G₀W₀@r2SCAN + r2SCAN relaxation energies gives Ru on Sc's site in ScAl7N8 (space group Cm) (an ordered alloy) (remark: less sure for a partly filled d or f shell; the host's gap may be too narrow; not converged with the cell's size; not checked against measurements) an E(+1/+2) - E_VBM of 1.50 eV and an E(0/+1) - E_VBM of 3.37 eV.

ωB97X-D3(BJ) predicts that gaseous InMe(vinyl)⁺ (singlet, cation of: methyl(vinyl)indium) has a Hirshfeld charge on In of 0.95 e, a Hirshfeld charge of the methyl ligand of 0.02 e and a Hirshfeld charge on the vinyl group of 0.03 e.